Calculations on rhombohedral ScTi$_3$N$_4$ (space group R-3m, no. 166) (spin-orbit: if heavy) with r2SCAN meta-GGA yield a logarithmic average phonon frequency ω$_{log}$ in r2SCAN, including any spin-orbit correction of 34.4 meV, a clean-limit London penetration depth (r2SCAN, with any spin-orbit correction) of 45 nm, an intrinsic coherence length ξ$_0$ (r²SCAN, SOC-corrected where applicable) of 84 nm, a r2SCAN pairing gap variation over the Fermi surface, with spin-orbit correction if any of 38 %, a λ × mean-squared phonon energy from r2SCAN (SOC correction included, if any) of 1102 meV² and a depairing critical current density in the clean limit of 60 MA/cm².
With r2SCAN meta-GGA, we obtain for BaCa6Mg6 (space group R3m) (spin-orbit: if heavy) a logarithmic average phonon frequency ω$_{log}$ in r2SCAN, including any spin-orbit correction of 11.8 meV, a λ × mean-squared phonon energy from r2SCAN (SOC correction included, if any) of 71 meV² and a depairing critical current density in the clean limit of 0.00 MA/cm².
With r2SCAN meta-GGA, we obtain for D022 TiAl3 (space group I4/mmm) (spin-orbit: if heavy) a logarithmic average phonon frequency ω$_{log}$ in r2SCAN, including any spin-orbit correction of 30.7 meV and a λ × mean-squared phonon energy from r2SCAN (SOC correction included, if any) of 192 meV².
With r2SCAN meta-GGA, we obtain for tetragonal KSrNb$_2$O$_6$ (space group P4/mmm, no. 123) (spin-orbit: if heavy) a logarithmic average phonon frequency ω$_{log}$ in r2SCAN, including any spin-orbit correction of 37.8 meV and a λ × mean-squared phonon energy from r2SCAN (SOC correction included, if any) of 533 meV².
With r2SCAN meta-GGA, we obtain for rhombohedral Y$_4$NiS$_3$ (space group R-3m, no. 166) (spin-orbit: if heavy) a logarithmic average phonon frequency ω$_{log}$ in r2SCAN, including any spin-orbit correction of 10.8 meV, a clean-limit London penetration depth (r2SCAN, with any spin-orbit correction) of 84 nm, an intrinsic coherence length ξ$_0$ (r²SCAN, SOC-corrected where applicable) of 72 nm, a r2SCAN pairing gap variation over the Fermi surface, with spin-orbit correction if any of 43 % and a λ × mean-squared phonon energy from r2SCAN (SOC correction included, if any) of 150 meV².
Calculations on hexagonal CaNi$_4$In$_6$ (space group P-6m2, no. 187) (spin-orbit: if heavy) with r2SCAN meta-GGA yield a logarithmic average phonon frequency ω$_{log}$ in r2SCAN, including any spin-orbit correction of 13.1 meV and a λ × mean-squared phonon energy from r2SCAN (SOC correction included, if any) of 50 meV².